First-principles data

* orthorhombic Y2PtAg [#26]: r2SCAN calculated electronic band gap 0.00 eV
* orthorhombic Y3Ni2Ge3 [#63]: r2SCAN V/N 19.0 Å³ per atom
* cubic Cs2PtI6 [#225]: G₀W₀@r2SCAN (with r2SCAN's spin-orbit coupling added) calculated smallest direct gap from G0W0 with spin-orbit coupling 1.90 eV, calculated Eg,dir − Eg (G0W0+SOC) 0.14 eV
* orthorhombic ThBN [#63]: isotropic Eliashberg theory in PBEsol isotropic Migdal–Eliashberg critical temperature 0.0 K
* hexagonal Y2ReTc3 [#194]: PBEsol V/N 17.9 Å³ per atom
* GaTeCl [Pnnm]: HSE06 calculated electronic band gap 2.92 eV
* tetragonal Bi6O4S5 [#139]: r2SCAN+rVV10 electron effective mass for density of states calculations 1.19 mₑ, electron effective mass in the lightest direction 0.17 mₑ, energy of the next band above the CBM at the same k-point, relative to the CBM 0.16 eV, hole density-of-states effective mass 5.25 mₑ, hole effective mass in the lightest direction 0.60 mₑ, energy separation to the next band at the valence band maximum 0.05 eV
* monoclinic Ge(NH2)2 [#15]: r2SCAN+rVV10 V/N 9.4 Å³ per atom
* tetragonal MoReAl2Ge2 [#99]: r2SCAN V/N 14.6 Å³ per atom
* cubic RbIrPbH6 [#216]: r2SCAN density 6.68 g/cm^3, signed distance to the hull of all other phases (positive above) 32 meV atom⁻¹, cohesive energy of the solid 2.91 eV/atom
* hexagonal Rh3InPb2 [#194]: r2SCAN+rVV10 calculated electronic band gap 0.00 eV
* CsWO2F3 [Imma]: HSE06 calculated electronic band gap 5.78 eV
* LiLaS2 [P3m1]: HSE06 calculated electronic band gap 3.78 eV
* AgCrS2 [R3m]: r2SCAN maximum eigenvalue of the hole effective-mass tensor 2.61 mₑ, energy separation to the next band at the valence band maximum 0.00 eV, minimum energy separation to the next conduction band for states near the CBM 0.45 eV, smallest separation ΔE_min to the next band for near-edge hole states 0.00 eV
* inverse perovskite K3AuO: r2SCAN+rVV10 formation energy from the elements -0.81 eV/atom
* rhombohedral Hf2MoTc3 [#166]: r2SCAN net magnetization 0.00 μB/atom